Compound & Symmetry & Case & Method & net magnetic moment μ [μB per atom] \\
\hline
FeNi$_{5}$ & #65 & cell parameters taken from PdNi$_{5}$ & vdW-DF-C09 & 1.00 \\
Br$_{6}$Cs$_{2}$Ru & #225 & - & vdW-DF2 & 0.22 \\
As$_{2}$Cr$_{3}$O$_{2}$Sr$_{2}$ & #119 & under biaxial strain of -1% in the (001) plane & GGA-PBEsol & 0.37 \\
AlFeH$_{6}$ & #148 & - & BEEF-vdW & 0.13 \\